Computed values

DFT-PBEsol predicts that Al substituting for C in BaCN2 [R-3c] (1 in 12) has a net spin moment of the cell of 0.995 μB and a largest spin moment on one atom of 0.161 μB.
DFT-r2SCAN predicts that a Sr-for-La substitution in La2FeZnO6 [R-3] (1 in 8) (remark: doubtful: the cells may differ in a second way, such as a distortion that only some of them made, so their differences needn't come from the stated change) has a density of states within about 0.4 eV of the Fermi level of 0.142 states/eV per atom and a spin polarisation near the Fermi level of 1.94 %.
r2SCAN-L gives a Sn-for-Fe substitution in LiMgFeO3 [C2] (1 in 8) (remark: doubtful: the cell's symmetry or starting geometry may have kept it from a lower structure) a computed gap between filled and empty levels of 0.000 eV.
OFR2 predicts that CsCl-type neptunium arsenide has a net magnetic moment of 1.96 μB/atom.
vdW-DF gives Ta3WMo2(110) surface [P4/mmm] (9.0 Å film) (remark: doubtful: it includes the strain energy of another functional's geometry) a surface energy of 2.69 J/m2.
vdW-DF2 predicts that AuAg4Ga [Amm2] has a density of states within about 0.4 eV of the Fermi level of 0.277 states/eV per atom.
vdW-DF2 predicts that HfTi2VO8(010) surface [Immm] (9.8 Å film) has a density of states within about 0.2 eV of the Fermi level of 0.193 states/eV per atom, a spin polarisation near the Fermi level of 93.44 % and a largest spin moment on one atom of 1.684 μB.
SevenNet-l3i5 (machine-learned potential) gives a Fe-for-Ta substitution in A15 Ta3Au [Pm-3n] (1 in 24) a substitution energy of 0.71 eV.